We ran r²SCAN+rVV10 on a 3-layer stack of BN in Ab Bc Ca stacking (bottom-up stacking notation, uppercase anions) (remark: not checked against measurements) and found that its average electrostatic potential at the atoms of layer 2 relative to those of layer 1 (layers numbered from the bottom) is 140.0 mV, its Δn_e transferred upwards from layer 1 to layer 2 is -3.23 ×10¹² cm⁻², its average electrostatic potential at the atoms of layer 3 relative to those of layer 2 (layers numbered from the bottom) is 95.1 mV and its Δn_e transferred upwards from layer 2 to layer 3 is -2.92 ×10¹² cm⁻².
We ran DFT-LDA on a 5-layer stack of MoS2 in AbA BaB AcA BaB AbA stacking (sites lettered from the bottom, anions in capitals) (remark: not checked against measurements) and found that its average electrostatic potential at the atoms of layer 2 relative to those of layer 1 (layers numbered from the bottom) is 13.6 mV, its average electrostatic potential at the atoms of layer 3 relative to those of layer 2 (layers numbered from the bottom) is -78.3 mV, its average electrostatic potential at the atoms of layer 4 relative to those of layer 3 (layers numbered from the bottom) is 78.3 mV and its average electrostatic potential at the atoms of layer 5 relative to those of layer 4 (layers numbered from the bottom) is -13.6 mV.
When a 3-layer stack of InSe in AbbA BccB CbbC stacking (bottom-up stacking notation, uppercase anions) is calculated with DFT-LDA (remark: not checked against measurements), the average electrostatic potential at the atoms of layer 2 relative to those of layer 1 (layers numbered from the bottom) is -0.2 mV and the average electrostatic potential at the atoms of layer 3 relative to those of layer 2 (layers numbered from the bottom) is -15.7 mV.
We ran optB86b-vdW on 4-layer WSe2 with AbA BcB AbA BaB stacking (bottom-up stacking notation, uppercase anions) (remark: not checked against measurements) and found that its average electrostatic potential at the atoms of layer 2 relative to those of layer 1 (layers numbered from the bottom) is -39.2 mV, its average electrostatic potential at the atoms of layer 3 relative to those of layer 2 (layers numbered from the bottom) is 48.0 mV and its average electrostatic potential at the atoms of layer 4 relative to those of layer 3 (layers numbered from the bottom) is -8.2 mV.
We ran HSE06 on r²SCAN+rVV10 geometries on a 5-layer stack of WS2 in AbA BcB CaC AcA CaC stacking (bottom-up stacking notation, uppercase anions) (remark: not checked against measurements) and found that its average electrostatic potential at the atoms of layer 2 relative to those of layer 1 (layers numbered from the bottom) is -41.9 mV, its average electrostatic potential at the atoms of layer 3 relative to those of layer 2 (layers numbered from the bottom) is -49.8 mV, its average electrostatic potential at the atoms of layer 4 relative to those of layer 3 (layers numbered from the bottom) is -0.8 mV and its average electrostatic potential at the atoms of layer 5 relative to those of layer 4 (layers numbered from the bottom) is -6.2 mV.
We ran optB86b-vdW on a 5-layer stack of H-MoTe2 in AbA BcB AbA BcB AbA stacking (bottom-up stacking notation, uppercase anions) (remark: not checked against measurements) and found that its average electrostatic potential at the atoms of layer 2 relative to those of layer 1 (layers numbered from the bottom) is -42.5 mV, its average electrostatic potential at the atoms of layer 3 relative to those of layer 2 (layers numbered from the bottom) is 49.6 mV, its average electrostatic potential at the atoms of layer 4 relative to those of layer 3 (layers numbered from the bottom) is -49.6 mV and its average electrostatic potential at the atoms of layer 5 relative to those of layer 4 (layers numbered from the bottom) is 42.5 mV.